Simulation summary

[one-shot HSE06 on r²SCAN+rVV10 orbitals and geometries] unsupported 8-cation-layer (101) slab cleaved from ferroelectric o-HfO2 (Pca21), polar axis: c, adsorbed NH3: 3 per face, cell area: 36 Å² (remark: not checked against measurements; includes the effect of the field from its faces' net charge; it may have no barrier to the lower form; only metastable): slab energy in excess of the bulk crystal and free NH3 at 0 K, divided by the total area of both surfaces = 0.706 J/m², energy with respect to the bulk monoclinic (P21/c) phase and isolated NH3 at 0 K = 272.5 meV per cation, adsorption energy per NH3 relative to the bare film (negative if favorable) = -0.927 eV
[r²SCAN+rVV10] unsupported 8-cation-layer (101) slab cleaved from ferroelectric o-ZrO2 (Pca21), without surface passivation, polar axis along [001] (remark: not checked against measurements; includes the effect of the field from its faces' net charge; it may have no barrier to the lower form; only metastable): slab energy in excess of the bulk crystal divided by the total area of both surfaces = 2.143 J/m², energy difference E − Em (m: bulk monoclinic P21/c phase) = 654.8 meV per cation, E − E_min (E_min: lowest energy found for this film) = 69 meV per cation
[HSE06 on r²SCAN+rVV10 geometries] unsupported 6-cation-layer (001) slab cleaved from ferroelectric o-Hf0.5Zr0.5O2 (Pca21), polar c axis, alternating Hf/Zr layers, bare surfaces named for the polarization before relaxation (remark: not checked against measurements; the film left that phase as it relaxed, and what it became depends on the search): slab energy in excess of the bulk crystal divided by the total area of both surfaces = 1.415 J/m², energy difference E − Em (m: bulk monoclinic P21/c phase) = 456.4 meV per cation, E_vac(P+ face) − E_vac(P− face) = -0.05 eV